Compound; Symmetry; System; experimental value; Method; Remark; Result
cubic PbCl2; Fm-3m; -; -; r²SCAN, harmonic; -; "lowest zone-center optical phonon frequency from r2SCAN (imaginary modes shown as negative) 68 cm^-1; maximum Γ-point phonon frequency ω_max (r²SCAN, no non-analytic term correction) 178 cm^-1; minimum r2SCAN phonon frequency at cell-doubling zone-boundary points (negative if imaginary) 27 cm^-1; max. imag. phonon freq. (r2SCAN, listed as negative, 0 if none) 0 cm^-1; r²SCAN maximum phonon frequency ω_max 210 cm^-1; first moment of the normalized r2SCAN phonon density of states 105 cm^-1"
tetragonal TbFe2Si2; I4/mmm; (001) surface plane; -; DFT (r2SCAN); -; surface formation energy 2.00 J/m²
Cd in Al10Ga26N36; -; -; -; VASP (PBE+U); -; "log10(h⁺ capture coeff.) -7.73 cm³/s; radiative electron capture coefficient 0.503 10⁻¹³ cm³/s"
GaN doped to 10^15.8 cm⁻³ with beryllium, grown at 860 °C in 10^0 bar of hydrogen with the anion chemical potential a fraction 1 of the way from the anion-poor to the anion-rich limit, and subsequently annealed at 860 °C; -; -; -; our DFT code (r²SCAN); hydrogen from H2 or its compound with the anion, whichever gives it the lower chemical potential; "position of the Fermi level at 300 K 0.259 eV; acceptor ionization energy E_A 0.218 eV"
CdI2-type MgI2; P-3m1; -; -; r²SCAN+rVV10; -; theoretical bandgap 4.06 eV
GaAs doped to 10^19.3 cm⁻³ with zinc, grown at 720 °C in 10^−1 bar of hydrogen with the anion chemical potential a fraction 0.9 of the way from the anion-poor to the anion-rich limit, and subsequently annealed at 550 °C; -; -; -; our DFT code (r²SCAN); -; "base-10 logarithm of the hole concentration per cm³ 19.30; acceptor ionization energy E_A 0.0222 eV; log₁₀(compensating charge density/cm⁻³) 15.81; dopant chemical potential relative to saturation -0.440 eV"
BP incorporating 40% BAs and 10^17.15 beryllium atoms per cm³, grown at 900 °C with anion share 0 under a hydrogen pressure of 10^−3 bar and subsequently heat-treated at 575 °C; -; -; -; VASP (PBEsol with hybrid band edges); -; "base-10 logarithm of the hole concentration per cm³ 17.08; acceptor ionization energy E_A 0.0665 eV; dopant chemical potential relative to saturation -0.678 eV"
Cd-ZIF (2-F, 4-F, 5-F); -; -; -; our DFT code (PBE-D4); -; "refractive index n 1.259; ε_s 1.97; density ρ 1.17 g/cm^3"
rock-salt YTe; Fm-3m; (100) surface; -; DFT (PBE); -; work function 3.23 eV
aluminum-doped 4H-SiC with a doping concentration of 10^18.7 cm⁻³, grown at 1600 °C and anion share 1; -; -; -; VASP (PBEsol with hybrid band edges); -; "base-10 logarithm of the hole concentration per cm³ 16.39; acceptor ionization energy E_A 0.354 eV; log₁₀(compensating charge density/cm⁻³) 14.7; dopant chemical potential relative to saturation -0.497 eV"
tetragonal NaAlC; P4/nmm; -; -; DFT (r2SCAN); -; "area-averaged γ of the equilibrium crystal shape (ECS) 0.72 J/m²; proportion of the equilibrium particle surface occupied by the dominant facet type 49 %; Wulff shape flatness 2.71; equilibrium crystal shape (ECS) elongation 1; degree of sphericity of the equilibrium crystal habit 0.78; formation energy E_f of 5 nm NPs 0.149 eV per atom"
SnEt3(NEt2), 300 °C; -; -; -; B3LYP-D3(BJ) saddle energies with OrbMol vibrations in transition-state theory and a hole-coating simulation; -; log10 of the precursor exposure needed to coat the hole, in Pa·s 1.57
tetragonal CsLiWO4; I-4; -; -; DFT (r2SCAN); -; "electron self-trapping energy 1.05 eV; separation between the self-trapped electron level and the bottom of the conduction band 2.77 eV; W-centered electron polaron level depth 2.77 eV"
orthorhombic NbPtSi; Pnma; (001) surface plane; -; DFT (r2SCAN); -; surface formation energy 2.32 J/m²
orthorhombic Tm5Pd2Tl; Cmcm; -; -; DFT (r2SCAN); 4f levels left out; theoretical bandgap 0.00 eV
tetragonal NaB5C; P4mm; -; -; DFT (r2SCAN); -; "density ρ 2.21 g/cm^3; formation energy ΔE_cp relative to the most competing phases 10 meV/atom; energy of cohesion 5.85 eV per atom"
LaSbS; I4/mmm; -; -; r²SCAN+rVV10; -; theoretical bandgap 0.00 eV
ZrO2: monoclinic ZrO2 with 2 H added, structure 0525fc; -; -; -; our DFT code (PBEsol); -; total energy change from the initial state -1.84 eV
monoclinic Zn3PI3; Pm; -; -; r²SCAN+rVV10; -; ΔE_f -0.54 eV per atom
monoclinic Ba2WS4Cl2; C2; -; -; r²SCAN+rVV10; -; volume per atom 30.6 Å^3/atom
GaSb under −1.7% strain; -; -; -; VASP (mBJ); -; "log₁₀ C_eeh (direct) -30.87 cm⁶/s; log₁₀ C_p (direct Auger) -28.26 cm⁶/s; energy offset of the lowest satellite valley (X or L) 0.0446 eV"
hexagonal Zr3Cu4Si2; P-62m; -; -; DFT (r2SCAN); -; ΔE_f -0.56 eV per atom
tetragonal GaOCl; P4/nmm; -; -; hybrid DFT (HSE06); -; theoretical bandgap 4.06 eV
La2Zr2O7; Fd-3m; -; linear thermal expansion coefficient = 9.1 10⁻⁶/K (pyrochlore, 303 to 1273 K); r²SCAN, quasi-harmonic to first order; -; "r2SCAN-calculated average linear thermal expansivity at T = 300 K 9.7 ppm/K; r2SCAN average linear TEC in the range 300–1000 K 10.8 ppm/K; Grüneisen γ (300 K, r²SCAN) 2.08"
Cd2PdF6; Cmce; -; -; r²SCAN+rVV10; -; volume per atom 12.9 Å^3/atom
monoclinic RaBeSe2; C2/m; -; -; hybrid DFT (HSE06); -; theoretical minimum direct energy gap 3.41 eV
monoclinic Sr2Pb5O12; C2/m; -; -; r²SCAN+rVV10; -; "density ρ 7.35 g/cm^3; formation energy ΔE_cp relative to the most competing phases 102 meV/atom; energy of cohesion 4.27 eV per atom"
TiN electrode on a bilayer dielectric of 1.2-nm-thick HfO2 and 0.5-nm-thick SiO2 with 3 carbon atom(s) in the oxygen plane; -; -; -; VASP (PBE); -; "gate threshold voltage 0.291 V; channel sheet carrier density 8.56 10¹²/cm²; effective work function of the gate electrode (Φ_m,eff) 4.48 eV"
orthorhombic PbCu2SiS4; Pmn21; (110) surface plane, against: CdTe; -; r²SCAN+rVV10; -; "semilocal IP 4.51 eV; semi-local DFT electron affinity (EA) 2.98 eV"
Si: silicon with 1 C, 2 O and 1 H added, and 1 Si removed, structure 3b3952; -; -; -; our DFT code (PBEsol); -; total energy change from the initial state -1.61 eV
MgMo4B4; P-4m2; -; -; r²SCAN+rVV10; -; volume per atom 11.1 Å^3/atom
CuI, doped with 10^18.5 cm⁻³ Na, grown at 200 °C with anion share 0.77; -; -; -; VASP (PBEsol with hybrid band edges); -; "base-10 logarithm of the hole concentration per cm³ 18.66; acceptor ionization energy E_A 0.150 eV; log10 concentration at the solubility limit (at./cm³) 15.68; dopant chemical potential relative to saturation 0.265 eV"